First-principles data

- bare Si(100) slab with p(2×2) dimer buckling, surface Si atom (bonded to 3 Si, and to C of the adsorbate; 0.3 Å below the adsorbate-free surface's top heavy atom) beside intact adsorbed RuCp2, adsorbed at an areal density of 0.85/nm²: r2SCAN+rVV10 (remark: partly dissociated, with a bond stretched by over 18%) minimum bond distance r_min(Si–Si) 2.35 Å, Si-Si bond length (max) 2.36 Å, d(Si–C_ads) 1.91 Å